Simulation summary

VWN2 (space group Imm2), (100) surface plane, slab thickness = 9.8 Å by BLYP => density of states within about 0.2 eV of the Fermi energy 0.473 states/eV per atom
LaZn2InAs (space group P4/nmm), (100) surface plane, slab thickness = 9.4 Å by DFT-PBE => density of states within about 0.2 eV of the Fermi energy 0.590 states/eV per atom
AuCuSn2 (space group P-3m1), (11-20) surface, 8.6 Å film by DFT-PBE => density of states within about 0.2 eV of the Fermi energy 0.482 states/eV per atom
Au3Bi (space group Pmmn), (100) surface plane, slab thickness = 11.6 Å by PBE+D4 (remark: doubtful) => density of states within about 0.2 eV of the Fermi energy 0.364 states/eV per atom
MoGe (space group P6/mmm), (10-10) surface plane, slab thickness = 6.2 Å by DFT-PBEsol => density of states within about 0.2 eV of the Fermi energy 0.763 states/eV per atom
SrCu2Sb2 (space group P4/nmm), (110) surface plane, slab thickness = 4.5 Å by optB86b-vdW => density of states within about 0.2 eV of the Fermi energy 0.432 states/eV per atom
AuGa (space group Pnma), (001) surface plane, slab thickness = 12.9 Å by DFT-PBE (remark: doubtful) => density of states within about 0.2 eV of the Fermi energy 0.318 states/eV per atom
Co2NiSi6 (space group Immm) by DFT-PBE => density of states within about 0.2 eV of the Fermi energy 0.234 states/eV per atom
TiSnS4 (space group P2/m), 2D sheet, 2 monolayers by DFT-PBEsol (remark: doubtful) => density of states within about 0.2 eV of the Fermi energy 0.156 states/eV per atom
Ni2GeSi (space group P21/m), (001) surface plane, slab thickness = 5.8 Å by DFT (LDA) (remark: doubtful) => density of states within about 0.2 eV of the Fermi energy 0.551 states/eV per atom
AlCu (space group P4/mmm), (101) surface plane, slab thickness = 10.7 Å by DFT-PBEsol => density of states within about 0.2 eV of the Fermi energy 0.239 states/eV per atom
Co, (110)-oriented film, slab thickness of about 9 Å by DFT-PBE => density of states within about 0.2 eV of the Fermi energy 1.096 states/eV per atom, spin polarisation of the electronic states near the Fermi level -70.76 %, max. atomic spin moment m_s 1.853 Bohr magnetons
hexagonal close-packed Pb, (0001) surface plane, slab thickness = 8.7 Å by optB88-vdW => density of states within about 0.2 eV of the Fermi energy 0.902 states/eV per atom
In2BiTe3, (10-10)-oriented film, approximately 8 Å thick, {211} in cubic notation by DFT-PBEsol (remark: doubtful) => density of states within about 0.2 eV of the Fermi energy 0.463 states/eV per atom
ZrPtSi2 (space group Pmn21), (100) surface plane, slab thickness = 4.1 Å by PW91 => density of states within about 0.2 eV of the Fermi energy 0.499 states/eV per atom
TaC, (110)-oriented film, ca. 8 Å thick, outermost tantalum exchanged for titanium by PW91 => density of states within about 0.2 eV of the Fermi energy 0.359 states/eV per atom
HfTi3, (0001) film, about 9 Å thick, with In for the outermost Hf by DFT (LDA) => density of states within about 0.2 eV of the Fermi energy 1.619 states/eV per atom, spin polarisation of the electronic states near the Fermi level -0.46 %, max. atomic spin moment m_s 0.041 Bohr magnetons
MnAlGe, (100)-oriented film, ca. 8 Å thick, outermost manganese exchanged for iron by DFT-r2SCAN => density of states within about 0.2 eV of the Fermi energy 0.457 states/eV per atom, spin polarisation of the electronic states near the Fermi level -32.99 %, max. atomic spin moment m_s 2.723 Bohr magnetons
MoFe (space group Cmme) by DFT-PBE => density of states within about 0.2 eV of the Fermi energy 0.718 states/eV per atom, spin polarisation of the electronic states near the Fermi level 4.45 %, max. atomic spin moment m_s 2.391 Bohr magnetons
Ba2IrO4, (001)-oriented film, thickness ≈ 13 Å, indices referred to the ordered cell by DFT-r2SCAN => density of states within about 0.2 eV of the Fermi energy 0.470 states/eV per atom
B2 CoAl (space group Pm-3m), (110) surface, 8.0 Å film by revPBE => density of states within about 0.2 eV of the Fermi energy 0.692 states/eV per atom
ThGe2 (space group I41/amd) by DFT-PBEsol => density of states within about 0.2 eV of the Fermi energy 0.578 states/eV per atom
TiSi2, (001) film, about 9 Å thick by DFT-PBEsol => density of states within about 0.2 eV of the Fermi energy 0.799 states/eV per atom
ZrTiSi4 (space group Pmmn), (010) surface plane, slab thickness = 7.2 Å by DFT-r2SCAN => density of states within about 0.2 eV of the Fermi energy 0.323 states/eV per atom